Calculated properties

Compound & Space group & Case & Functional & Remark & Result \\
\hline
orthorhombic Hg4Se2Te3Zn & Imm2 & - & HSE06 hybrid DFT & doubtful: the k-points may have missed a band edge, or a crossing of bands & theoretical electronic gap between occupied and empty levels 0.117 eV \\
trigonal HfS4Sn & P3m1 & La atom occupying a Hf lattice site (site 1 of 2), sublattice concentration 1/6 & vdW-DF-cx & - & theoretical electronic gap between occupied and empty levels 0.000 eV \\
monoclinic As6GaIn7Sb2 & Pm & Sn atom occupying an In lattice site (site 6 of 7), sublattice concentration 1/14 & HSE06 hybrid DFT & - & theoretical electronic gap between occupied and empty levels 0.000 eV \\
CaHfV2O8 & I-4m2 & neutral V vacancy (site 1 of 2), 36-atom cell & HSE06 hybrid DFT & - & theoretical electronic gap between occupied and empty levels 1.091 eV; total magnetization of the cell 3 μ_B; largest atomic spin magnetic moment 0.809 μ_B \\